According to EAM (force field), Co2Ni3Cu [Cm] has a volume of 11.2 Å^3/atom.